DFT results

Task: estimate the r2SCAN meta-GGA result for Zn$_2$LiO$_2$F (space group Cmc2$_1$, No. 36).
Answer: volume 11.6 Å³/atom

Task: estimate the r2SCAN meta-GGA result for Ba2Ni2O5 (space group I41/amd).
Answer: volume 15.3 Å³/atom

Q: What does r2SCAN meta-GGA give for In$_6$B (space group C2/m, No. 12)?
A: The volume is 23.9 Å³/atom.

Task: estimate the r²SCAN+rVV10 result for ZrNiSe$_5$ (space group C2/m, No. 12).
Answer: volume 22.4 Å³/atom

Task: estimate the r²SCAN+rVV10 result for Rh$_2$Mn$_2$MgP$_4$ (space group P2$_1$/m, No. 11).
Answer: volume 15.1 Å³/atom

Q: What does r²SCAN+rVV10 give for In$_{10}$C$_{21}$ (space group P-3, No. 147) (non-spin-polarized)?
A: The volume is 14.7 Å³/atom.

Q: What does r2SCAN meta-GGA give for InMn (space group P4/mmm, No. 123)?
A: The volume is 18.3 Å³/atom.

Task: estimate the r2SCAN meta-GGA result for Li2MoTe3 (space group Cmc21).
Answer: volume 26.2 Å³/atom

Q: What does r2SCAN meta-GGA give for Ga$_3$Cr$_4$V$_2$N$_3$ (space group Cmcm, No. 63)?
A: The volume is 11.8 Å³/atom.

Task: estimate the r2SCAN meta-GGA result for Sr$_2$GeO$_4$ (strontium orthogermanate) (space group P2$_1$/c, No. 14).
Answer: volume 14.9 Å³/atom

Q: What does r2SCAN meta-GGA give for CaYFe3NiSi4 (space group Pmm2) (no spin)?
A: The volume is 14.9 Å³/atom.

Task: estimate the r2SCAN meta-GGA result for La$_{2}$MnIrN$_{4}$ (space group No. 123).
Answer: volume 14.7 Å³/atom